{"compound": "chalcopyrite In0.5Ga0.5Sb", "system": "substitutional Zn impurity at the In site (Zn(In)), sublattice concentration 1/8", "method": "DFT-r2SCAN", "lattice constant a [Å]": 6.305, "lattice constant c [Å]": 12.62, "mean distance from the doped site to its 4 nearest neighbours [Å]": 2.658, "change in volume per atom [%]": -1.567}
{"compound": "Ni5As", "space_group": "#12", "system": "(110) surface plane, 4.1-Å-thick slab", "method": "DFT (LDA)", "remark": "doubtful: it includes the strain energy of another functional's geometry", "surface energy [J/m²]": 2.14}
{"compound": "ordered GaP0.6As0.4", "space_group": "#44", "system": "neutral vacancy on the P sublattice (V(P)) (site 2 of 2), 50-atom supercell, elemental reference states", "method": "DFT-PBEsol", "remark": "doubtful", "defect formation energy [eV]": 3.40}
{"compound": "Ti8FeCo3In4", "space_group": "P1", "method": "BEEF-vdW", "remark": "doubtful: it includes the strain energy of another functional's geometry", "energy of mixing from Ti2CoIn and Ti2FeIn in the C2/m structure [meV/atom]": 2.390}
{"compound": "Tl2CrF6", "space_group": "#164", "system": "(11-20) surface plane, 8.7-Å-thick slab", "method": "WC", "density of states within about 0.2 eV of the Fermi level [states/eV per atom]": 0.673, "spin polarisation near the Fermi level [%]": 100, "largest spin moment on one atom [μB]": 1.932}
{"compound": "CaLa2Zn", "space_group": "#71", "system": "(010) surface plane, 10.8-Å-thick slab", "method": "DFT (LDA)", "density of states within about 0.2 eV of the Fermi level [states/eV per atom]": 1.317}
{"compound": "ordered Cd0.8Zn0.2S", "space_group": "#160", "method": "PET-OMat-S+D3(BJ) (machine-learned potential)", "lowest optical phonon at the zone centre (negative if imaginary) [cm⁻¹]": 28.40}
{"compound": "Sc6Cu5Zn", "space_group": "#65", "system": "substitutional W impurity at the Sc site (W(Sc)) (next to 7 Cu, 6 Sc and 1 Zn), sublattice concentration 1/18", "method": "DFT-r2SCAN", "lattice constant a [Å]": 4.565, "lattice constant b [Å]": 13.70, "lattice constant c [Å]": 6.513, "mean distance from the doped site to its 14 nearest neighbours [Å]": 2.898, "change in volume per atom [%]": -1.326}
{"compound": "Ge2N2O", "space_group": "Cmc21", "system": "P substituting for N, 4.17% P", "method": "DD-r²SCANH", "computed widest gap near the Fermi level [eV]": 5.168, "computed gap between filled and empty levels [eV]": 5.168}
{"compound": "Fr2Se", "space_group": "#225", "system": "(110) surface plane, 6.0-Å-thick slab", "method": "DFT-HSE06", "ionization potential [eV]": 3.30}
{"compound": "NbMoSe4", "space_group": "#160", "system": "neutral Nb self-interstitial (Nb(i)), 24-atom supercell", "method": "v2-sregTM", "remark": "doubtful: the average over energy may be far from the value at the Fermi level itself, and can even change the other way", "density of states within about 0.4 eV of the Fermi level [states/eV per atom]": 0.434}
{"compound": "ScPdZn4", "space_group": "F-43m", "system": "neutral Pd-on-Sc antisite, 24-atom cell, from the pure elements", "method": "DFT-HSE06", "remark": "doubtful: it includes the strain energy of another functional's geometry", "defect formation energy [eV]": -0.72}
{"compound": "TaNb11", "space_group": "Immm", "method": "MACE-MPA-0 (machine-learned potential)", "remark": "doubtful: it relaxed to a cell whose proportions differ from the given one's by over 8%", "lowest optical phonon at the zone centre (negative if imaginary) [cm⁻¹]": 80.89}
{"compound": "α-MgCl2", "system": "2D sheet, 2 monolayers", "method": "HSE06+D3", "ionization potential [eV]": 9.19}
{"compound": "TaMo7Ga4C4", "space_group": "#39", "system": "dopants on mutually distant sites", "method": "optB88-vdW", "density of states within about 0.4 eV of the Fermi level [states/eV per atom]": 0.584}
{"compound": "V2AlC", "space_group": "#160", "system": "(11-20) surface plane, 8.6-Å-thick slab", "method": "DFT-r2SCAN", "mean distance to the nearest neighbour [Å]": 2.128, "distance between the film's outermost nuclei [Å]": 7.377, "shortest distance between two atoms [Å]": 1.889}
{"compound": "Nb4VSn2", "space_group": "R-3m", "system": "(10-11) surface, 8.0 Å film", "method": "DFT-r2SCAN", "density of states within about 0.2 eV of the Fermi level [states/eV per atom]": 0.631, "spin polarisation near the Fermi level [%]": -6.60, "largest spin moment on one atom [μB]": 2.081}
{"compound": "CoAuSn6", "space_group": "#148", "system": "substitutional Ni impurity at the Co site (Ni(Co)), sublattice concentration 1/4", "method": "r²SCAN-L", "remark": "doubtful: it includes the strain energy of another functional's geometry", "substitution energy [eV]": -0.60}
{"compound": "hexagonal GeSb4Te7", "space_group": "P-3m1", "system": "Pd substituting for Sb (site 2 of 2), 1 in 16", "method": "rVV10", "remark": "doubtful", "substitution energy [eV]": 0.46}
{"compound": "half-Heusler YbPdBi", "system": "(110) surface plane, 11.7-Å-thick slab", "method": "HSE03", "remark": "doubtful", "density of states within about 0.2 eV of the Fermi level [states/eV per atom]": 0.656}
{"compound": "La3YBi3Sb", "space_group": "Amm2", "method": "DFT-r2SCAN", "volume [Å³ per atom]": 35.1}
{"compound": "WPtNi", "space_group": "I4mm", "system": "(110) surface, 5.8 Å film", "method": "DFT-r2SCAN", "density of states within about 0.2 eV of the Fermi level [states/eV per atom]": 0.921}
{"compound": "SrY4Se5", "space_group": "R-3m", "method": "TM", "density of states within about 0.4 eV of the Fermi level [states/eV per atom]": 0.415}
{"compound": "Ga4Al2AsSb5", "space_group": "#156", "system": "substitutional Bi impurity at the Sb site (Bi(Sb)) (site 3 of 5), sublattice concentration 1/20", "method": "vdW-DF-cx", "remark": "doubtful: it includes the strain energy of another functional's geometry", "substitution energy [eV]": 0.49}
{"compound": "TiAu2Ga", "space_group": "P4/mmm", "system": "neutral Ga-on-Au antisite, 32-atom cell, from the pure elements", "method": "DFT-PBEsol", "defect formation energy [eV]": 0.31}
{"compound": "Ag2Cu4Al", "space_group": "R3m", "system": "(11-20) surface, 6.8 Å film", "method": "DFT-r2SCAN", "work function [eV]": 4.26}
{"compound": "Mn3FeB4", "space_group": "#6", "method": "DFT-r2SCAN", "bulk modulus [GPa]": 238}
{"compound": "Mg4La2AuAg", "space_group": "#38", "system": "(110) surface plane, 9.9-Å-thick slab", "method": "DFT-r2SCAN", "mean distance to the nearest neighbour [Å]": 2.847, "distance between the film's outermost nuclei [Å]": 9.355, "shortest distance between two atoms [Å]": 2.711}
{"compound": "Hf2Au3", "space_group": "#129", "system": "(100) surface plane, 3.5-Å-thick slab", "method": "DFT-PBEsol", "computed band gap [eV]": 0.00}
{"compound": "Mo2Pd10CuAg3", "space_group": "#38", "method": "DFT-HSE06", "computed band gap [eV]": 0.00}
{"compound": "NbIr3", "space_group": "#194", "method": "MACE-MPA-0 (machine-learned potential)", "shear modulus (Hill average) [GPa]": 170.6, "Young's modulus (Hill average) [GPa]": 441.6, "elastic constant C11 [GPa]": 638.1, "elastic constant C12 [GPa]": 249.8, "elastic constant C13 [GPa]": 209.6, "elastic constant C33 [GPa]": 610.7}
{"compound": "TiCo3Al2", "space_group": "#65", "system": "(010) surface plane, 12.2-Å-thick slab", "method": "DFT-r2SCAN", "density of states within about 0.2 eV of the Fermi level [states/eV per atom]": 0.476, "spin polarisation near the Fermi level [%]": 16.85, "largest spin moment on one atom [μB]": 0.852}